Simulation summary

Q: What does r2SCAN+SOC give for Na<sub>2</sub>SnGe<sub>2</sub>O<sub>6</sub>(OH)<sub>2</sub> in P-1, #2?
A: The spin-orbit-induced spin splitting in the valence band is 0.00 meV, the valence-band spin-splitting coefficient α is 0.00 eV Å, the spin splitting Δ<sub>CB</sub> is 0.00 meV and the coefficient α of the linear-in-k spin splitting in the conduction band is 0.00 eV Å.

Task: estimate the r2SCAN+rVV10 result for C<sub>4</sub>H<sub>6</sub>N<sub>6</sub>O in Cc, #9.
Answer: m*<sub>DOS</sub> (electrons) 9.1 m0, effective DOS N<sub>c</sub> (T = 300 K) 6.9e+20 cm^-3, energy offset of the second conduction band from the first 0.00 eV, hole effective mass 3.4 m0, m<sub>dh</sub>* 6.4 m0 and N<sub>v</sub> at room temperature 4e+20 cm^-3

Q: What does hybrid DFT (HSE06) give for NaCuOsO<sub>5</sub> in C2/c, #15?
A: The calculated min. direct gap is 0.44 eV, the calculated fundamental gap including spin–orbit effects is 0.23 eV and the calculated lowest direct bandgap including spin-orbit interaction is 0.23 eV.

Task: estimate the r2SCAN shifted to the HSE06 gap+SOC result for rhombohedral BiCl6K2Rb in R3.
Answer: refractive index for 589 nm light polarised normal to the c axis 1.79 and RI at 589 nm (along c) 1.78

Task: estimate the DFT (r2SCAN) result for barium copper sulfide fluoride (BaCuSF) in P4/nmm, #129.
Answer: m*<sub>DOS</sub> (electrons) 0.60 m0, effective DOS N<sub>c</sub> (T = 300 K) 1.2e+19 cm^-3, energy offset of the second conduction band from the first 0.39 eV, hole effective mass 1.3 m0, m<sub>dh</sub>* 4.3 m0 and N<sub>v</sub> at room temperature 2.3e+20 cm^-3

Q: What does DFT (r2SCAN) give for RhAgZn2 in P4/mmm?
A: The N(E<sub>F</sub>) is 0.25 per eV per atom.

Task: estimate the DFT (r2SCAN) result for YCoSn2 in Cmcm.
Answer: closest Co–Sn contact distance 2.66 angstrom and closest Y–Co contact distance 2.97 angstrom

Q: What does DFT (r2SCAN) give for rhodium orthovanadate (RhVO<sub>4</sub>) in Cmcm, #63?
A: The average net Bader charge per Rh atom is 1.53 e, the average net Bader charge per V atom is 2.23 e and the average net Bader charge per O atom is -0.94 e.